Calculated properties

At the DFT-r2SCAN level, a trigonal terbium zirconium nitride Tb4Zr2N5(01-14) slab in P-3m1 shows a work function φ of 2.4 eV. According to DFT-r2SCAN, orthorhombic gallium fluoride Ga3F8 in Immm has a calculated density of 3.71 g cm⁻³, an energy relative to competing phases of 37 meV per atom and a cohesive energy of the solid of 4.15 eV/atom. According to DFT-r2SCAN, tetragonal Sc-Co-Ru compound ScCoRu in P4122 has a maximum magnetic moment on an individual atom of 1.64 μ_B, a magnetisation μ0M of 0.39 T, an abs((N_↑ − N_↓)/(N_↑ + N_↓)) at EF of 37 % and an energy of the lowest non-ferromagnetic order relative to the ferromagnetic state of 47 meV per magnetic atom. At the DFT-r2SCAN level, NaSr3Hf2Ta3N10 in C2 shows a total magnetic moment per atom of 0.0 μB/atom. At the DFT-HSE06 level, cubic copper molybdenum oxide Cu2MoO4 in Pn-3m shows a total magnetic moment per atom of 0.0 μB/atom. According to DFT-r2SCAN, L21 Ru2TaAl has a G of 150 GPa and an elastic modulus (E) of 378 GPa. According to DFT-r2SCAN, a tetragonal scandium hafnium nitride Sc2HfN3(110) slab in I4/mmm has a specific surface energy of 1.5 J/m². According to DFT-r2SCAN, rhombohedral Zr5C3S2 in R-3m has a G of 126 GPa and an elastic modulus (E) of 308 GPa.